DFT results

amorphous oxide with a metal composition of In:Ga:Zn = 3:1:2, Zn atom (bonded to 5 O; to 4 O without the defect; 3.89 Å from the defect) at interstitial H (charge -1; as a hydroxyl; nearest metals Zn at 2.3 Å, Zn at 2.5 Å, In at 2.6 Å, In at 2.6 Å and In at 2.9 Å) by LAK on r2SCAN geometries (remark: such values missed their lab check; a learned potential made the glass; it may ionize in a larger cell; metals trap two of the electrons, and in HSE06 such forms are almost never as stable as charge +1) => ⁶⁷Zn quadrupole coupling constant (C_Q) -11.6 MHz